Formula & System & Method & Remark & Quadrupole coupling C_Q of ⁷¹Ga [MHz] \\
\hline
a-InGaZnO$_{4}$ (low density, 5.24 g/cc) & Ga atom (bonded to 4 O at 1.79 to 1.90 Å) (the lower in coupling of 2 such), defect-free, quenched sample 3 & LAK on r²SCAN geometries & such values missed their lab check; a learned potential made the glass; the sign means little, as η is near 1 & 14.1 \\